Calculated properties

## trigonal CuAlO2 (space group P3m1), at 4 GPa
DFT-PBE results
calculated Eg: 0.0 eV